First-principles data

1. Ba2 Pt1 Se1 (space group R$\bar{3}$m): PET-MAD-S 1.6+D3(BJ) (machine-learned potential) B$_0$ 41 GPa
2. Ni1 Rh1 Y1 (space group Imma): PET-OMat-S (machine-learned potential) B$_0$ 130 GPa
3. Ru4Ni2AlGa5 (space group I4mm): PET-OMat-S (machine-learned potential) B$_0$ 175 GPa
4. Ag3 Hf1 Na1 S4 (space group P$\bar{4}$3m): MACE-MPA-0 (machine-learned potential) B$_0$ 32 GPa
5. Co1 Si1 Zn1 (space group P2$_1$/m): DFT-PBEsol B$_0$ 135 GPa
6. Cu1 In1 Sc1 (space group F$\bar{4}$3m): SevenNet-l3i5 (machine-learned potential) B$_0$ 64 GPa
7. Cu4 In1 Sc1 (space group F$\bar{4}$3m): DFT-r2SCAN B$_0$ 126 GPa
8. Al1 Ga1 Sc1 Zn1 (space group Pmmm): HISS B$_0$ 91 GPa
9. Cu6 Sb1 Y1 (space group P4/mmm): MACE-MPA-0 (machine-learned potential) (remark: doubtful: the cell is unstable against strain in DFT) B$_0$ 90 GPa
10. Al7 Nb1 (space group Fm$\bar{3}$m): DFT-PBEsol B$_0$ 106 GPa
11. CaHN (space group Pnma): PET-MAD-S 1.6 (machine-learned potential) B$_0$ 58 GPa
12. HfTi2Te6 (space group P-31m): HSE06+D3(BJ) B$_0$ 41 GPa